transition-state theory on optB88-vdW//r2SCAN+rVV10 gives the reaction BuPO3H2 → O2P(OH)Bu* + H* (by O-H scission; BuPO3H2 = butylphosphonic acid) on a-TiO2 with a surface OH coverage of 4.1 per nm² (lateral cell area 1.46 nm², under 10 Pa of gas) (remark: r2SCAN+rVV10 missed its lab check on sticking probabilities; one patch of a glass that a learned potential made) a log10 of the rate constant of the reaction from the adsorbed state in s⁻¹ (250 °C) of 10.0.
transition-state theory on rev-vdW-DF2//r2SCAN+rVV10 gives the reaction Mo(CO)6 → Mo(CO)5* + CO* at a full inhibitor layer of methanethiol (bound by MeSH → CH3S* + ½ H2; 7.8 per nm²), less one molecule per cell, on clean Mo(110) surface (lateral cell area 1.54 nm², under 10 Pa of gas) (remark: not checked against measurements; from a constrained structure, not a true saddle; other bonds change too; the inhibitors move aside, over an unknown barrier; with estimated vibrations) a log10 of the rate constant of the reaction from the adsorbed state in s⁻¹ (250 °C) of -7.0.
transition-state theory on HSE06-D3(BJ)//r2SCAN+rVV10 predicts that the reaction O-H* + Mo(NtBu)2(NMe2)2 → O-Mo(NtBu)(NHtBu)(NMe2)2* (Mo(NtBu)2(NMe2)2 = bis(tert-butylimido)bis(dimethylamido)molybdenum) on a-Al2O3 with a surface OH coverage of 7.2 per nm² (lateral cell area 2.22 nm², under 10 Pa of gas) (remark: r2SCAN+rVV10 missed its lab check on sticking probabilities; a lower path may exist; a proton moves first, over the path's highest saddle; includes a surface proton's move; one patch of a glass that a learned potential made; the slab has a lower form) has a log10 of the rate constant of the reaction from the adsorbed state in s⁻¹ (250 °C) of 12.8.
transition-state theory on optB88-vdW//r2SCAN+rVV10 gives the reaction O-H* + Hf(MeCp)2Me(OMe) → O-Hf(MeCp)2(OMe)* + CH4 (Hf(MeCp)2Me(OMe) = methoxo(methyl)bis(methylcyclopentadienyl)hafnium) at a full inhibitor layer of acetylacetone (enol) (bound by Hacac + OH* → C5H7O2* + H2O; 3.3 per nm²) on amorphous HfO2 with 6.7 OH per nm² (1.19 nm² cell, gas at 10 Pa) (remark: not checked against measurements; a higher saddle may lie on the way; a spectator ligand has slipped on or left its metal; a surface atom is drawn up, over an unknown barrier; an unconfirmed saddle; one patch of a glass that a learned potential made; with estimated vibrations) a log10 of the rate constant of the reaction from the adsorbed state in s⁻¹ (250 °C) of -14.3.
transition-state theory on rev-vdW-DF2//r2SCAN+rVV10 predicts that the reaction Mo(C6H6)2 → C12H11Mo* + H* (by C-H scission) at a full inhibitor layer of acetic acid (bound by AcOH → C2H3O2* + ½ H2; 7.4 per nm²), less one molecule per cell, on bare W(110) (1.48 nm² cell, gas at 10 Pa) (remark: not checked against measurements; a higher saddle may lie on the way; a lower path may exist; a spectator ligand has slipped on or left its metal; with estimated vibrations) has a log10 of the rate constant of the reaction from the adsorbed state in s⁻¹ (250 °C) of -28.4.
transition-state theory on ωB97M-V//r2SCAN+rVV10 predicts that the reaction SiCl4 → SiCl3* + Cl* on amorphous Si2N2O with 1.7 NH2, 3.4 OH and 3.4 NH per nm² (1.18 nm² cell, gas at 10 Pa) (remark: r2SCAN+rVV10 missed its lab check on sticking probabilities; its edge-sharing tetrahedra may be unusually reactive; one patch of a glass that a learned potential made; the slab has a lower form; with estimated vibrations) has a log10 of the rate constant of the reaction from the adsorbed state in s⁻¹ (250 °C) of 4.4.
transition-state theory on optB88-vdW//r2SCAN+rVV10 gives the reaction HfCl4 → HfCl3* + Cl* (opening one of the surface's Si-O bonds) on a-SiO2 with 4.1 F/nm² (lateral cell area 1.45 nm², under 10 Pa of gas) (remark: r2SCAN+rVV10 missed its lab check on sticking probabilities; one patch of a glass that a learned potential made; the slab has a lower form; with estimated vibrations) a log10 of the rate constant of the reaction from the adsorbed state in s⁻¹ (250 °C) of 0.4.
transition-state theory on rev-vdW-DF2//r2SCAN+rVV10 gives the reaction O-[C5H13O2Si]* + MoCl5 → O-MoCl4* + [C5H13O2Si]Cl at a full inhibitor layer of trimethoxy(propyl)silane (bound by Si(nPr)(OMe)3 + H* → SiC5H13O2* + CH4O; 1.8 per nm²) on TiN(111) ending in a complete oxygen layer at the would-be nitrogen sites, with every third O atom bonded to H (lateral cell area 1.62 nm², under 10 Pa of gas) (remark: not checked against measurements; each molecule is taken to wait as the bound ion; the adsorbed precursor is ionized, so this holds only at about one per cell; with estimated vibrations) a log10 of the rate constant of the reaction from the adsorbed state in s⁻¹ (400 °C) of -4.3.
transition-state theory on optB88-vdW//r2SCAN+rVV10 gives the reaction [C5HF6O2]* + HfCl4 → Cl* + [C5HF6O2]HfCl3 at a full inhibitor layer of hexafluoroacetylacetone (enol) (bound by Hhfac + NH2* → C5HO2F6* + NH3; 1.7 per nm²) on amorphous Si3N4 with 4.3 NH2 and 4.3 NH per nm² (1.16 nm² cell, gas at 10 Pa) (remark: not checked against measurements; its edge-sharing tetrahedra may be unusually reactive; one patch of a glass that a learned potential made; the slab has a lower form; with estimated vibrations) a log10 of the rate constant of the reaction from the adsorbed state in s⁻¹ (250 °C) of -2.0.
transition-state theory on optB88-vdW//r2SCAN+rVV10 predicts that the reaction Hf(NEtMe)4 → Hf(NEtMe)3* + NEtMe* (Hf(NEtMe)4 = tetrakis(ethylmethylamido)hafnium) on clean Pt(111) surface (lateral cell area 1.07 nm², under 10 Pa of gas) (remark: r2SCAN+rVV10 missed its lab check on sticking probabilities; crowded by its periodic images; its electronic state is in doubt; the saddle may be that of another motion) has a log10 of the rate constant of the reaction from the adsorbed state in s⁻¹ (250 °C) of 8.1.
transition-state theory on optB88-vdW//r2SCAN+rVV10 predicts that the reaction Hf(NMe2)4 → C8H23HfN4* + H* (by C-H scission; Hf(NMe2)4 = tetrakis(dimethylamido)hafnium) at a full inhibitor layer of acetylacetone (enol) (bound by Hacac → C5H7O2* + ½ H2; 2.7 per nm²), less one molecule per cell, on bare Cu(111) (1.48 nm² cell, gas at 10 Pa) (remark: not checked against measurements; the inhibitors move aside, over an unknown barrier; with estimated vibrations) has a log10 of the rate constant of the reaction from the adsorbed state in s⁻¹ (250 °C) of 3.6.
transition-state theory on optB88-vdW//r2SCAN+rVV10 predicts that the reaction Ru(tmm)(CO)3 → Ru(tmm)(CO)2* + CO (Ru(tmm)(CO)3 = tricarbonyl(trimethylenemethane)ruthenium) at a full inhibitor layer of trimethoxy(propyl)silane (bound by Si(nPr)(OMe)3 + H* → SiC5H13O2* + CH4O; 2.0 per nm²), less one molecule per cell, on amorphous WO3, OH coverage 4.1 nm⁻² (native WOx model) (lateral cell area 1.46 nm², under 10 Pa of gas) (remark: not checked against measurements; from a constrained structure, not a true saddle; one patch of a glass that a learned potential made; with estimated vibrations) has a log10 of the rate constant of the reaction from the adsorbed state in s⁻¹ (250 °C) of -7.3.
transition-state theory on optB88-vdW//r2SCAN+rVV10 predicts that the reaction [C2H5O]* + RuCp2 → C5H5* + [C2H5O]Ru(C5H5) (RuCp2 = bis(cyclopentadienyl)ruthenium) at a full inhibitor layer of ethanol (bound by EtOH → C2H5O* + ½ H2; 5.7 per nm²), less one molecule per cell, on bare Ru(0001) (1.57 nm² cell, gas at 10 Pa) (remark: not checked against measurements; a lower path may exist; an inhibitor lifts off the surface, over an unknown barrier; from a constrained structure, not a true saddle; with estimated vibrations) has a log10 of the rate constant of the reaction from the adsorbed state in s⁻¹ (250 °C) of -6.5.
transition-state theory on rev-vdW-DF2//r2SCAN+rVV10 gives the reaction C3H9Si* + H2 → C3H10Si + H* at a full inhibitor layer of (dimethylamino)trimethylsilane (bound by SiMe3(NMe2) + H* → SiC3H9* + C2H7N; 3.0 per nm²) on hydroxylated m-ZrO2(-111) with 4.5 × 10¹⁴ bridging OH/cm² (lateral cell area 1.33 nm², under 10 Pa of gas) (remark: r2SCAN+rVV10 missed its lab check on layers' densities and losses; with estimated vibrations) a log10 of the rate constant of the reaction from the adsorbed state in s⁻¹ (250 °C) of -11.3.
transition-state theory on ωB97M-V//r2SCAN+rVV10 gives the reaction O-H* + MoO2Cl2 → O-MoOCl2(OH)* at a full inhibitor layer of acetic acid (bound by AcOH + OH* → C2H3O2* + H2O; 3.9 per nm²), less one molecule per cell, on a-Ta2O5 with a surface OH coverage of 4.7 per nm² (lateral cell area 1.27 nm², under 10 Pa of gas) (remark: not checked against measurements; from a constrained structure, not a true saddle; one patch of a glass that a learned potential made; the slab has a lower form; with estimated vibrations) a log10 of the rate constant of the reaction from the adsorbed state in s⁻¹ (400 °C) of 0.2.
transition-state theory on rev-vdW-DF2//r2SCAN+rVV10 gives the reaction Mo(C6H6)2 → Mo(C6H6)* + C6H6* on bare Co(0001) (0.84 nm² cell, gas at 10 Pa) (remark: this method missed its lab check on sticking probabilities; a higher saddle may lie on the way; crowded by its periodic images; the adsorbed molecule has a nearly broken bond; the saddle covers only part of the step; with estimated vibrations) a log10 of the rate constant of the reaction from the adsorbed state in s⁻¹ (250 °C) of 2.4.